RhCuAl2 (space group Fm-3m), (111) surface
functional: r2SCAN meta-GGA
E_surf: 1.6 J m-2

GeNb3 (space group P4_2/n), (1 1 0) face
functional: r2SCAN meta-GGA
E_surf: 1.9 J m-2

AlF4H2KNaRb (space group P4_2/mmc), (1 0 1) face
functional: r²SCAN+rVV10
E_surf: 0.6 J m-2

hexagonal NiSe, (10-11) face
functional: r2SCAN meta-GGA
E_surf: 0.7 J m-2